First-principles data

We ran DFT (r2SCAN) on Ta5Fe4Ru (P4/mmm) and found that its elastic constant C11 is 354 GPa, its elastic constant C12 is 155 GPa, its elastic constant C13 is 159 GPa, its elastic constant C33 is 341 GPa, its elastic constant C44 is 77.6 GPa and its elastic constant C66 is 80.7 GPa.
When SrPd3In2 (No. 191) is calculated with DFT (r2SCAN), the elastic constant C11 is 136 GPa, the elastic constant C12 is 51.3 GPa, the elastic constant C13 is 70.5 GPa, the elastic constant C33 is 206 GPa and the elastic constant C44 is 44.7 GPa.
We ran DFT (r2SCAN) on HoCr6Ge6 (Amm2) and found that its elastic constant C11 is 265 GPa, its elastic constant C12 is 44.6 GPa, its elastic constant C13 is 51.1 GPa, its elastic constant C22 is 157 GPa, its elastic constant C23 is 15.2 GPa and its elastic constant C33 is 164 GPa.
When La2CuS4 (No. 11) is calculated with DFT (r2SCAN), the elastic constant C46 is -0.8 GPa.
We ran DFT (r2SCAN) on CuAu-type MgIn and found that its elastic constant C11 is 76.7 GPa, its elastic constant C12 is 33.3 GPa, its elastic constant C13 is 30.2 GPa, its elastic constant C33 is 85.1 GPa, its elastic constant C44 is 13.5 GPa and its elastic constant C66 is 25.1 GPa.
We ran DFT (r2SCAN) on Mg3Ir2PtIn3 (P-62m) and found that its elastic constant C11 is 198 GPa, its elastic constant C12 is 101 GPa, its elastic constant C13 is 87.9 GPa, its elastic constant C33 is 135 GPa and its elastic constant C44 is 47.3 GPa.
We ran DFT (r2SCAN) on ScMg5 (Cmmm) and found that its elastic constant C11 is 47.4 GPa, its elastic constant C12 is 46.4 GPa, its elastic constant C13 is 34.9 GPa, its elastic constant C22 is 52.0 GPa, its elastic constant C23 is 27.8 GPa and its elastic constant C33 is 70.0 GPa.
We ran r²SCAN+rVV10 on Pr3OsI3 (No. 11) and found that its elastic constant C46 is 0.3 GPa.
We ran DFT (r2SCAN) on HfTaW (No. 74) and found that its elastic constant C44 is 80.1 GPa, its elastic constant C55 is 63.5 GPa and its elastic constant C66 is 58.0 GPa.
When La4N2S3 (No. 12) is calculated with r²SCAN+rVV10, the elastic constant C44 is 35.6 GPa, the elastic constant C55 is 17.9 GPa, the elastic constant C66 is 51.7 GPa, the elastic constant C15 is -22.6 GPa, the elastic constant C25 is -14.9 GPa and the elastic constant C35 is -13.4 GPa.
We ran DFT (r2SCAN) on Li2Nd2Si3 (No. 63) and found that its elastic constant C11 is 138 GPa, its elastic constant C12 is 32.9 GPa, its elastic constant C13 is 46.5 GPa, its elastic constant C22 is 161 GPa, its elastic constant C23 is 28.6 GPa and its elastic constant C33 is 121 GPa.
We ran DFT (r2SCAN) on HfRhGa (No. 189) and found that its elastic constant C11 is 260 GPa, its elastic constant C12 is 135 GPa, its elastic constant C13 is 157 GPa, its elastic constant C33 is 151 GPa and its elastic constant C44 is 81.8 GPa.
We ran DFT (r2SCAN) on Sr3ZnIn3 (No. 12) and found that its elastic constant C44 is 27.7 GPa, its elastic constant C55 is 20.0 GPa, its elastic constant C66 is 15.4 GPa, its elastic constant C15 is -2.7 GPa, its elastic constant C25 is 4.8 GPa and its elastic constant C35 is 0.4 GPa.
We ran DFT (r2SCAN) on BiSnF7 (P21/c) and found that its elastic constant C44 is 50.1 GPa, its elastic constant C55 is 39.0 GPa, its elastic constant C66 is 29.9 GPa, its elastic constant C15 is 17.1 GPa, its elastic constant C25 is -13.0 GPa and its elastic constant C35 is -0.1 GPa.
We ran DFT (r2SCAN) on Ca6N3H2Br (P-3m1) and found that its elastic constant C11 is 139 GPa, its elastic constant C12 is 36.0 GPa, its elastic constant C13 is 22.6 GPa, its elastic constant C33 is 86.1 GPa, its elastic constant C44 is 31.6 GPa and its elastic constant C14 is 3.2 GPa.
When Sr2PtO3 (No. 71) is calculated with DFT (r2SCAN), the elastic constant C11 is 145 GPa, the elastic constant C12 is 43.2 GPa, the elastic constant C13 is 59.1 GPa, the elastic constant C22 is 356 GPa, the elastic constant C23 is 53.0 GPa and the elastic constant C33 is 279 GPa.
We ran r²SCAN+rVV10 on MgMoTeO6 (No. 18) and found that its elastic constant C11 is 172 GPa, its elastic constant C12 is 73.1 GPa, its elastic constant C13 is 34.4 GPa, its elastic constant C22 is 167 GPa, its elastic constant C23 is 14.1 GPa and its elastic constant C33 is 86.1 GPa.
When Ag2InGaTe4 (No. 82) is calculated with r²SCAN+rVV10, the elastic constant C16 is -0.2 GPa.
When Sc3Ir2In (No. 123) is calculated with DFT (r2SCAN), the elastic constant C11 is 243 GPa, the elastic constant C12 is 53.1 GPa, the elastic constant C13 is 77.2 GPa, the elastic constant C33 is 140 GPa, the elastic constant C44 is 66.6 GPa and the elastic constant C66 is 57.8 GPa.
We ran DFT (r2SCAN) on La3Ni2Cu9 (No. 71) and found that its elastic constant C11 is 162 GPa, its elastic constant C12 is 68.1 GPa, its elastic constant C13 is 77.1 GPa, its elastic constant C22 is 116 GPa, its elastic constant C23 is 70.9 GPa and its elastic constant C33 is 124 GPa.
We ran DFT (r2SCAN) on Ca3Rh2Ga4 (No. 12) and found that its elastic constant C11 is 78.8 GPa, its elastic constant C12 is 46.6 GPa, its elastic constant C13 is 39.3 GPa, its elastic constant C22 is 133 GPa, its elastic constant C23 is 39.2 GPa and its elastic constant C33 is 116 GPa.
When KNiPS4 (No. 136) is calculated with r²SCAN+rVV10, the elastic constant C11 is 38.9 GPa, the elastic constant C12 is 33.6 GPa, the elastic constant C13 is 9.3 GPa, the elastic constant C33 is 24.2 GPa, the elastic constant C44 is 4.0 GPa and the elastic constant C66 is 29.3 GPa.
When ZnSiO3 (Ibam) is calculated with DFT (r2SCAN) (remark: elastically unstable), the elastic constant C11 is 112 GPa, the elastic constant C12 is 26.3 GPa, the elastic constant C13 is 25.7 GPa, the elastic constant C22 is 31.3 GPa, the elastic constant C23 is 28.0 GPa and the elastic constant C33 is 240 GPa.
We ran DFT (r2SCAN) on LiBC4O8 (Pnma) and found that its elastic constant C44 is 11.9 GPa, its elastic constant C55 is 19.1 GPa and its elastic constant C66 is 10.0 GPa.